Calculated properties

## YCoC (P4_2/mmc), (001) slab, terminated by half a layer of CoC over Y
DFT-r2SCAN results
local moment on the cobalt atoms nearest the surface: 1.59 μ_B